crystal; space group; system; theory; remark; surface energy [J/m²]; experiment
L12 MnNi3; Pm-3m; (111) surface, 8.1 Å film; DFT (PBEsol); -; 2.4; -
CsPbBr3; I4/mcm; (100) surface, 8.1 Å film; PET-OMAD-S (machine-learned potential); -; 0.1; -
ordered Hf0.75Zr0.25O2; Immm; (010) face, 10.3 Å slab; SevenNet-0 (machine-learned potential); -; 1.1; -
germanium(IV) selenide (GeSe2); Pa-3; (110) face, 9.6 Å slab; DFT-LDA; doubtful: it includes the strain energy of another functional's geometry; 0.3; -
zinc-blende GaAs; F-43m; (110) surface, 10.1 Å film; r2SCAN meta-GGA; -; 0.7; surface energy = 0.86 J/m² (zinc-blende, (110) face)
HfCoNiSi2; I-4m2; (100) face, 5.5 Å slab; DFT (PBE); doubtful: it includes the strain energy of another functional's geometry; 2.5; -
LaNiBP; P4/nmm; (100) face, 8.1 Å slab; MACE-MPA-0 (machine-learned potential); -; 1.0; -
CuZn; R-3m; (11-20) face, 3.9 Å slab; PBE+D3; doubtful: it includes the strain energy of another functional's geometry; 1.8; -
ferroelectric sodium nitrite; -; (100) face, 5.3 Å slab; DFT (PBEsol); -; 0.2; -
Mn2AuAl; Pmmm; (110) face, 6.7 Å slab; PET-OMat-S (machine-learned potential); -; 1.2; -
L12 NbCo3; Pm-3m; (111) surface, 8.3 Å film; DFT (PBE); doubtful: it includes the strain energy of another functional's geometry; 2.6; -
tin(IV) oxide (SnO2); P3121; (0001) face, 10.4 Å slab; DFT (PBE); -; 0.5; -
hexagonal La2O3; P-3m1; (0001) surface, 18.1 Å film; WC; doubtful: it includes the strain energy of another functional's geometry; 0.9; -
ScNbCo2Sb2; R3m; (11-20) surface, 4.2 Å film; DFT (PBE); -; 1.7; -
In2GaAlN4; R3m; (11-20) face, 6.7 Å slab; SCAN; doubtful: it includes the strain energy of another functional's geometry; 1.5; -
β-Si3N4; P63/m; (0001) surface, 7.3 Å film; DFT (PBEsol); -; 2.9; Si3N4 (phase not stated): mean surface energy = 1.8 J/m² (clean powder)